Task: estimate the HISS result for La on Hf's site in HfO2 (Pca21) (net spin 2 μB at charge +1 and 1 μB at charge 0, in a metastable form at charge 0) (remark: the same atoms are lower as another defect; such values missed their lab check).
Answer: vertical emission energy if radiative (electron capture at charge +1) 4.21 eV and vertical photoionization energy (hole release from charge +1) 2.76 eV